Within r2SCAN with spin-orbit coupling, AgCuHgSiSe4 (I-4) is found to have an inversion energy by r2SCAN (negative if inverted) of 0.19 eV.

Within r2SCAN with spin-orbit coupling, In2GeSe (I-42d) is found to have an inversion energy by r2SCAN (negative if inverted) of 0.29 eV.